{"compound": "MoCrGaC", "space_group": "P63mc", "method": "r²SCAN", "electric field gradient V_zz at Mo [×10²¹ V/m²]": -0.46, "η of the EFG at Mo": 0.00, "absolute value of eQV_zz/h at the molybdenum nucleus [MHz]": 0.245, "highest ν_NQR(Mo) [MHz]": 0.073, "electric field gradient V_zz at Cr [×10²¹ V/m²]": 1.68, "η of the EFG at Cr": 0.00}
{"compound": "trigonal Ga2Zn2ZrHf", "space_group": "P-3m1, No. 164", "method": "r²SCAN", "electric field gradient V_zz at Hf [×10²¹ V/m²]": -24.2, "η of the EFG at Hf": 0.00, "absolute value of eQV_zz/h at the hafnium nucleus [MHz]": 1969, "highest ν_NQR(Hf) [MHz]": 422, "electric field gradient V_zz at Zr [×10²¹ V/m²]": -10.2, "η of the EFG at Zr": 0.00}
{"compound": "orthorhombic Bi2InNaRb2", "space_group": "Ibam, No. 72", "method": "r²SCAN+rVV10", "electric field gradient V_zz at Rb [×10²¹ V/m²]": -2.16, "η of the EFG at Rb": 0.06, "absolute value of eQV_zz/h at the rubidium nucleus [MHz]": 6.97, "highest ν_NQR(Rb) [MHz]": 3.49, "electric field gradient V_zz at Na [×10²¹ V/m²]": 0.54, "η of the EFG at Na": 0.35}
{"compound": "rhombohedral Mo6LaTe8", "space_group": "R-3, No. 148", "method": "r²SCAN+rVV10", "electric field gradient V_zz at La [×10²¹ V/m²]": -9.01, "η of the EFG at La": 0.00, "absolute value of eQV_zz/h at the lanthanum nucleus [MHz]": 44.9, "highest ν_NQR(La) [MHz]": 9.62, "electric field gradient V_zz at Mo [×10²¹ V/m²]": -3.66, "η of the EFG at Mo": 0.39}
{"compound": "ScAg2Si2", "space_group": "I4/mmm", "method": "r²SCAN", "electric field gradient V_zz at Sc [×10²¹ V/m²]": 1.17, "η of the EFG at Sc": 0.00, "absolute value of eQV_zz/h at the scandium nucleus [MHz]": 6.25, "highest ν_NQR(Sc) [MHz]": 1.34, "electric field gradient V_zz at Ag [×10²¹ V/m²]": -2.42, "η of the EFG at Ag": 0.00}
{"compound": "rhombohedral Fe17Pr2N3", "space_group": "R-3m, No. 166", "method": "r²SCAN", "electric field gradient V_zz at N [×10²¹ V/m²]": -2.42, "η of the EFG at N": 0.01, "absolute value of eQV_zz/h at the nitrogen nucleus [MHz]": 1.20, "highest ν_NQR(N) [MHz]": 0.901}
{"compound": "cubic TiNiSr2O6", "space_group": "Fm-3m, No. 225", "method": "r²SCAN+U", "electric field gradient V_zz at Sr [×10²¹ V/m²]": 0.00, "electric field gradient V_zz at Ni [×10²¹ V/m²]": 0.00, "electric field gradient V_zz at Ti [×10²¹ V/m²]": 0.00, "electric field gradient V_zz at O [×10²¹ V/m²]": 12.7, "η of the EFG at O": 0.00, "absolute value of eQV_zz/h at the oxygen nucleus [MHz]": 7.84}
{"compound": "tetragonal Sr5Si3H", "space_group": "I4/mcm, No. 140", "method": "r²SCAN", "electric field gradient V_zz at H [×10²¹ V/m²]": 0.07, "η of the EFG at H": 0.00, "absolute value of eQV_zz/h at the hydrogen nucleus [MHz]": 0.0046, "highest ν_NQR(H) [MHz]": 0.0034}
{"compound": "hexagonal SnNiZr", "space_group": "P63mc, No. 186", "method": "r²SCAN", "electric field gradient V_zz at Zr [×10²¹ V/m²]": -2.17, "η of the EFG at Zr": 0.00, "absolute value of eQV_zz/h at the zirconium nucleus [MHz]": 9.24, "highest ν_NQR(Zr) [MHz]": 2.77, "electric field gradient V_zz at Ni [×10²¹ V/m²]": -0.80, "η of the EFG at Ni": 0.00}
{"compound": "orthorhombic InCu2La2", "space_group": "Pbam, No. 55", "method": "r²SCAN", "electric field gradient V_zz at In [×10²¹ V/m²]": 9.21, "η of the EFG at In": 0.15, "absolute value of eQV_zz/h at the indium nucleus [MHz]": 172, "highest ν_NQR(In) [MHz]": 28.6}
{"compound": "Y4PtSe2S", "space_group": "P2/m", "method": "r²SCAN", "electric field gradient V_zz at S [×10²¹ V/m²]": -1.44, "η of the EFG at S": 0.75, "absolute value of eQV_zz/h at the sulfur nucleus [MHz]": 2.42, "highest ν_NQR(S) [MHz]": 1.32}
{"compound": "RaNb2F11", "space_group": "Ibam", "method": "r²SCAN", "electric field gradient V_zz at Ra [×10²¹ V/m²]": -17.5, "η of the EFG at Ra": 0.61, "electric field gradient V_zz at Nb [×10²¹ V/m²]": -10.4, "η of the EFG at Nb": 0.86, "absolute value of eQV_zz/h at the niobium nucleus [MHz]": 80.8, "highest ν_NQR(Nb) [MHz]": 12.6}
{"compound": "Y2CuAl3", "space_group": "P63/mmc", "method": "r²SCAN", "electric field gradient V_zz at Y [×10²¹ V/m²]": 3.75, "η of the EFG at Y": 0.00, "electric field gradient V_zz at Cu [×10²¹ V/m²]": 1.47, "η of the EFG at Cu": 0.00, "absolute value of eQV_zz/h at the copper nucleus [MHz]": 7.81, "highest ν_NQR(Cu) [MHz]": 3.91}
{"compound": "orthorhombic Nd3NS3", "space_group": "Pnma, No. 62", "method": "r²SCAN", "electric field gradient V_zz at N [×10²¹ V/m²]": 0.96, "η of the EFG at N": 0.42, "absolute value of eQV_zz/h at the nitrogen nucleus [MHz]": 0.475, "highest ν_NQR(N) [MHz]": 0.406}
{"compound": "monoclinic PbLi2GeTe4", "space_group": "Cm, No. 8", "method": "r²SCAN+rVV10", "electric field gradient V_zz at Ge [×10²¹ V/m²]": 1.08, "η of the EFG at Ge": 0.84, "absolute value of eQV_zz/h at the germanium nucleus [MHz]": 5.12, "highest ν_NQR(Ge) [MHz]": 0.804}
{"compound": "monoclinic FeMo2Ti8", "space_group": "C2/m, No. 12", "method": "r²SCAN", "electric field gradient V_zz at Mo [×10²¹ V/m²]": 4.60, "η of the EFG at Mo": 0.61, "absolute value of eQV_zz/h at the molybdenum nucleus [MHz]": 2.45, "highest ν_NQR(Mo) [MHz]": 0.690, "electric field gradient V_zz at Fe [×10²¹ V/m²]": 3.81, "η of the EFG at Fe": 0.61}
{"compound": "orthorhombic Mg6SrBa", "space_group": "Amm2, No. 38", "method": "r²SCAN", "electric field gradient V_zz at Ba [×10²¹ V/m²]": 0.68, "η of the EFG at Ba": 0.98, "absolute value of eQV_zz/h at the barium nucleus [MHz]": 3.85, "highest ν_NQR(Ba) [MHz]": 2.21, "electric field gradient V_zz at Sr [×10²¹ V/m²]": -1.83, "η of the EFG at Sr": 0.62}
{"compound": "cubic AlPdV6", "space_group": "Pm-3, No. 200", "method": "r²SCAN", "electric field gradient V_zz at V [×10²¹ V/m²]": -1.39, "η of the EFG at V": 0.91, "absolute value of eQV_zz/h at the vanadium nucleus [MHz]": 1.75, "highest ν_NQR(V) [MHz]": 0.342, "electric field gradient V_zz at Pd [×10²¹ V/m²]": 0.57, "η of the EFG at Pd": 0.00}
{"compound": "TiW3N4", "space_group": "Pm-3m", "method": "r²SCAN", "electric field gradient V_zz at Ti [×10²¹ V/m²]": 0.00, "electric field gradient V_zz at W [×10²¹ V/m²]": 7.33, "η of the EFG at W": 0.00}
{"compound": "trigonal SnBiSbO6", "space_group": "P312, No. 149", "method": "r²SCAN", "electric field gradient V_zz at Sb [×10²¹ V/m²]": 4.77, "η of the EFG at Sb": 0.00, "absolute value of eQV_zz/h at the antimony nucleus [MHz]": 62.6, "highest ν_NQR(Sb) [MHz]": 18.8, "electric field gradient V_zz at O [×10²¹ V/m²]": -9.35, "η of the EFG at O": 0.47}
{"compound": "monoclinic Ga4Ca3Si2", "space_group": "C2/m, No. 12", "method": "r²SCAN", "electric field gradient V_zz at Si [×10²¹ V/m²]": 1.37, "η of the EFG at Si": 0.07}
{"compound": "monoclinic Pu2AgLiSe4", "space_group": "P2/m, No. 10", "method": "r²SCAN", "electric field gradient V_zz at Li [×10²¹ V/m²]": 0.021, "η of the EFG at Li": 0.29, "absolute value of eQV_zz/h at the lithium nucleus [MHz]": 0.021, "highest ν_NQR(Li) [MHz]": 0.011, "electric field gradient V_zz at Ag [×10²¹ V/m²]": 0.95, "η of the EFG at Ag": 0.24}
{"compound": "MnFeB", "space_group": "Pnma", "method": "r²SCAN", "electric field gradient V_zz at Mn [×10²¹ V/m²]": -0.75, "η of the EFG at Mn": 0.70, "absolute value of eQV_zz/h at the manganese nucleus [MHz]": 5.99, "highest ν_NQR(Mn) [MHz]": 1.67, "electric field gradient V_zz at Fe [×10²¹ V/m²]": 2.70, "η of the EFG at Fe": 0.37}
{"compound": "tetragonal FeScSi", "space_group": "I4/mmm, No. 139", "method": "r²SCAN", "electric field gradient V_zz at Sc [×10²¹ V/m²]": -1.03, "η of the EFG at Sc": 0.00, "absolute value of eQV_zz/h at the scandium nucleus [MHz]": 5.50, "highest ν_NQR(Sc) [MHz]": 1.18, "electric field gradient V_zz at Fe [×10²¹ V/m²]": 0.19, "η of the EFG at Fe": 0.77}
{"compound": "tetragonal Al2CuPd3", "space_group": "P4/mmm, No. 123", "method": "r²SCAN", "electric field gradient V_zz at Cu [×10²¹ V/m²]": 0.40, "η of the EFG at Cu": 0.00, "absolute value of eQV_zz/h at the copper nucleus [MHz]": 2.13, "highest ν_NQR(Cu) [MHz]": 1.06, "electric field gradient V_zz at Al [×10²¹ V/m²]": 0.04}
{"compound": "FrNa4I5", "space_group": "C2/m", "method": "r²SCAN+rVV10", "electric field gradient V_zz at Fr [×10²¹ V/m²]": -18.2, "η of the EFG at Fr": 0.65}
{"compound": "cubic GeF4", "space_group": "I-43m, No. 217", "method": "r²SCAN+rVV10", "electric field gradient V_zz at Ge [×10²¹ V/m²]": 0.00, "electric field gradient V_zz at F [×10²¹ V/m²]": 18.4, "η of the EFG at F": 0.00}
{"compound": "cubic Ba2B12H12", "space_group": "Fm-3, No. 202", "method": "r²SCAN", "electric field gradient V_zz at Ba [×10²¹ V/m²]": 0.00, "electric field gradient V_zz at B [×10²¹ V/m²]": -0.57, "η of the EFG at B": 0.10, "absolute value of eQV_zz/h at the boron nucleus [MHz]": 0.560, "highest ν_NQR(B) [MHz]": 0.281, "electric field gradient V_zz at H [×10²¹ V/m²]": 1.85}
{"compound": "tetragonal AgPd6Sb", "space_group": "P4/mmm, No. 123", "method": "r²SCAN", "electric field gradient V_zz at Ag [×10²¹ V/m²]": -0.62, "η of the EFG at Ag": 0.00, "electric field gradient V_zz at Sb [×10²¹ V/m²]": 0.59, "η of the EFG at Sb": 0.00, "absolute value of eQV_zz/h at the antimony nucleus [MHz]": 7.79, "highest ν_NQR(Sb) [MHz]": 2.34}
{"compound": "trigonal Rh2MoZr3", "space_group": "P-3m1, No. 164", "method": "r²SCAN", "electric field gradient V_zz at Mo [×10²¹ V/m²]": 0.27, "η of the EFG at Mo": 0.00, "absolute value of eQV_zz/h at the molybdenum nucleus [MHz]": 0.144, "highest ν_NQR(Mo) [MHz]": 0.043}
{"compound": "tetragonal RuY2Si2", "space_group": "P4/mbm, No. 127", "method": "r²SCAN", "electric field gradient V_zz at Si [×10²¹ V/m²]": 2.29, "η of the EFG at Si": 0.56}
{"compound": "CrWN2", "space_group": "Amm2", "method": "r²SCAN", "electric field gradient V_zz at Cr [×10²¹ V/m²]": 5.80, "η of the EFG at Cr": 0.08, "absolute value of eQV_zz/h at the chromium nucleus [MHz]": 21.1, "highest ν_NQR(Cr) [MHz]": 10.5, "electric field gradient V_zz at W [×10²¹ V/m²]": 3.84, "η of the EFG at W": 0.42}